Calculated properties

compound; space group; case; functional; electron work function [eV]
GeSiC; I-4m2; (100) surface, 5.0 Å film; DFT (PBEsol); 4.96
monoclinic Sr₂PtI; P2₁/m, #11; (010) slab, 8.9 Å film; DFT (r2SCAN); 2.40
double perovskite Ca₂FeMoO₆; -; (010) slab, 11.0 Å film; DFT (PBEsol); 4.31
LaAsS; Pnma; (010) surface, 5.9 Å film; DFT (PBEsol); 4.11
hexagonal Zr₃PtNi₂Zn₃; P-62m, #189; (10-10) slab, 6.0 Å film; DFT (PBEsol); 3.65
TaRhCuGa; F-43m; (110) surface, 6.5 Å film; DFT (PBEsol); 4.60
Nb5Ir4Rh; P4/mmm; (101) surface, 5.6 Å film; DFT (PBEsol); 4.41
trigonal La₆RhCo₂; P-31m, #162; (11-20) slab, 10.4 Å film; AM05; 1.78
Pd4Au; Immm; (001) surface, 20.8 Å film; r2SCAN+SOC; 4.91
cubic AgSbTe₂; Fd-3m, #227; (110) slab, 15.0 Å film; DFT (PBEsol); 4.29
TiPt5; Cmmm; (100) surface, 7.7 Å film; DFT (PBEsol); 5.22
monoclinic YSc₅P₆; C2/m, #12; (010) slab, 16.9 Å film; DFT (r2SCAN); 4.36